crystal; case; method; remark; relaxation volume ΔV_rel [Å3]
bcc Ta; H_{i} defect, in the lowest form on its migration path; RPBE; the same calculation in PBEsol missed its lab check; 2.8